Crystal	Space group	Case	Method	Remark	Result
InGa7Se6S2	P3m1	Cd substituting for In, 1 in 4	DD-RSH-CAM	doubtful	net spin moment of the cell 0.500 μB; largest spin moment on one atom 0.130 μB
rhombohedral MoY₃O₆	R3̄, rhombohedral	Ti_{Y}, 8.33% Ti-doped	DFT (PBEsol)	-	net spin moment of the cell 11 μB; largest spin moment on one atom 1.807 μB
trigonal ordered Mg₀.₃₇₅Hg₀.₁₂₅Zn₀.₅Te	P3m1, trigonal	neutral Va_{Zn} (site 1 of 4), supercell of 48 atoms	AM05	doubtful: the moment doesn't fit the electron count, so bands are partly filled on this k-mesh	net spin moment of the cell 1.359 μB; largest spin moment on one atom 0.264 μB
RbMg4Sb3	R-3m	neutral Rb interstitial, 32-atom cell	DFT (LDA)	doubtful	net spin moment of the cell 0.316 μB; largest spin moment on one atom 0.012 μB
Li2CoSnS4	Pc	neutral Sn-on-Li antisite (site 1 of 2), 32-atom cell	DFT (LDA)	-	net spin moment of the cell 11 μB; largest spin moment on one atom 2.188 μB
K3AuSn4	Pmmn	neutral Sn vacancy (site 2 of 2), 32-atom cell	hybrid DFT (HSE06)	doubtful	net spin moment of the cell 0.000 μB
monoclinic MgCa₅S₆	C2/m, monoclinic	In_{Ca} (site 1 of 3), 20% In-doped	mBJ	-	net spin moment of the cell 1 μB; largest spin moment on one atom 0.417 μB
wolframite-type TaGaO₄	P2/c, monoclinic	Na_{Ga}, 1 in every 4 substituted	DFT (PBEsol)	-	net spin moment of the cell 2 μB; largest spin moment on one atom 0.245 μB
Hf2Co3NiSi4	P-4m2	Mo substituting for Hf, 1 in 8	DFT (r2SCAN)	doubtful	net spin moment of the cell 4.581 μB
rhombohedral Al₄B₃P₃As₄	R3m, rhombohedral	neutral Va_{As} (site 3 of 4), supercell of 56 atoms	DFT (PBEsol)	doubtful: the moment doesn't fit the electron count, so bands are partly filled on this k-mesh	net spin moment of the cell 0.812 μB; largest spin moment on one atom 0.132 μB
SrSnGeO5	C2/c	Bi substituting for Ge, 1 in 4	vdW-DF	-	net spin moment of the cell 0.926 μB; largest spin moment on one atom 0.197 μB
tetragonal In₅AgS₄Se₄	P4̄2m, tetragonal	Zn_{In} (next to 2 S and 2 Se), 1 in every 10 substituted	DFT (PBEsol)	doubtful	net spin moment of the cell 0.304 μB; largest spin moment on one atom 0.027 μB
cubic TiSiO₄	F4̄3m, cubic	substitutional vanadium impurity at the Si site, 1 in every 4 substituted	rSCAN	-	net spin moment of the cell 1 μB; largest spin moment on one atom 0.665 μB
monoclinic Zr₃Ba₂O₈	C2/m, monoclinic	neutral Liᵢ, supercell of 26 atoms	DD-r2SCANH	doubtful	net spin moment of the cell 0.000 μB; largest spin moment on one atom 0.032 μB
rhombohedral SnIn₂NiO₆	R3, rhombohedral	neutral Inᵢ, supercell of 40 atoms	DFT (PBEsol)	doubtful: the moment doesn't fit the electron count, so bands are partly filled on this k-mesh	net spin moment of the cell 6.17 μB; largest spin moment on one atom 1.448 μB
tetragonal PdK₂F₄	P4/mmm, tetragonal	O_{F}, 1 in every 16 substituted	DFT (PBEsol)	-	net spin moment of the cell 1 μB; largest spin moment on one atom 0.482 μB
CrPO₅	-	Si_{P} in a sheet, 1 in every 4 substituted	DFT (r2SCAN)	-	net spin moment of the cell 3 μB; largest spin moment on one atom 0.705 μB
trigonal ordered Hf₀.₂₅Zr₀.₇₅S₁.₇₅Se₀.₂₅	P3m1, trigonal	neutral Va_{S} (site 1 of 7), supercell of 36 atoms	rev-vdW-DF2	doubtful: the moment doesn't fit the electron count, so bands are partly filled on this k-mesh	net spin moment of the cell 1.493 μB; largest spin moment on one atom 0.276 μB
delafossite InCuO₂	-	Gd_{In}, 1 in every 7 substituted	DFT (r2SCAN)	-	net spin moment of the cell 7 μB; largest spin moment on one atom 6.740 μB
cubic MgO₂	-	Au_{Mg}, 1 in every 16 substituted	MGGAC	-	net spin moment of the cell 0.989 μB; largest spin moment on one atom 0.522 μB
rorisite (CaFCl)	-	neutral Va_{Cl}, 24-atom supercell at +1.2% (001) epitaxial strain	r2SCAN+rVV10	-	net spin moment of the cell 1 μB; largest spin moment on one atom 0.022 μB
GaAl7N7As	Pm	neutral Al vacancy (site 1 of 7), 32-atom cell	DFT (PBEsol)	doubtful: the moment doesn't fit the electron count, so bands are partly filled on this k-mesh	net spin moment of the cell 1.501 μB; largest spin moment on one atom 0.341 μB
Cs2CaSe2	C2/c	neutral Cs vacancy, 30-atom cell	DFT (r2SCAN)	doubtful	net spin moment of the cell 0.112 μB; largest spin moment on one atom 0.051 μB
spinel Sc₂MgSe₄	Fd3̄m, cubic	neutral Mgᵢ, supercell of 28 atoms	hybrid DFT (HSE06)	doubtful	net spin moment of the cell 0.000 μB
monoclinic Hf₂CsBr₉	P2/c, monoclinic	S_{Br} (site 2 of 5), 1 in every 36 substituted	SOGGA	-	net spin moment of the cell 1.004 μB; largest spin moment on one atom 0.455 μB
AlBN2	P-4m2	neutral N vacancy (next to 2 Al and 2 B), 32-atom cell	DFT (LDA)	doubtful	net spin moment of the cell 0.500 μB; largest spin moment on one atom 0.045 μB
ReMoTaSe₆	-	Br_{Se} (next to 1 Mo and 2 Re) in a sheet, 1 in every 18 substituted	DFT (r2SCAN)	-	net spin moment of the cell 1 μB; largest spin moment on one atom 0.396 μB
InN	F-43m	Ni substituting for In, 6.25% Ni	DFT (LDA)	-	net spin moment of the cell 2.926 μB; largest spin moment on one atom 1.580 μB
AgCN4H4	P-1	neutral N-on-Ag antisite, 40-atom cell	MVS	-	net spin moment of the cell 2.006 μB
tetragonal ordered Cs₁.₅Rb₀.₅S	P4̄m2, tetragonal	neutral Va_{Cs} (site 3 of 3), supercell of 24 atoms	v2-sregTM	-	net spin moment of the cell 1.007 μB; largest spin moment on one atom 0.082 μB
15R-SiC	-	Li_{Si} (site 3 of 5), 1 in every 35 substituted	PBEsol+SOC	-	net spin moment of the cell 3 μB; largest spin moment on one atom 0.261 μB; largest orbital moment on one atom, in size 0.000 μB
wolframite-type MoNiO₄	-	Ca_{Mo}, 25% Ca-doped	DFT (r2SCAN)	not the ground state	net spin moment of the cell 4 μB; largest spin moment on one atom 0.995 μB